crystal & symmetry & method & calculated band gap [eV] & measured \\
\hline
Sr2CuZrS5 & Cmc2_1, No. 36 & HSE06 & 0.00 & - \\
Cs3AgPb4 & Pmmn & r2SCAN & 0.69 & - \\
K3Ca2PuO6 & C2/m, No. 12 & r2SCAN+U & 1.98 & - \\
SnSe2 & R-3m & HSE06 & 0.96 & SnSe2 (phase not stated): band gap = 1.0 eV (indirect, bulk) \\
Zn2CoTa2O8 & C2/c, No. 15 & HSE06 & 4.19 & - \\
La4Ag2Au5 & P2/m & r2SCAN & 0.00 & - \\
YMg2Ga & P4/mmm, No. 123 & r2SCAN & 0.00 & - \\
α-MnSe & - & GW (G0W0@r2SCAN) & 2.41 & band gap = 2.5 eV (NaCl type) \\
RbCuMnCl5 & C2/c, No. 15 & HSE06 & 1.23 & - \\
Li3Zr4F19 & P-1, No. 2 & r2SCAN & 6.59 & - \\
Sr3Ni4Ga2 & C2/m, No. 12 & r2SCAN & 0.00 & - \\
K3VMo3O13·2H2O & C2/m, No. 12 & HSE06 & 4.46 & - \\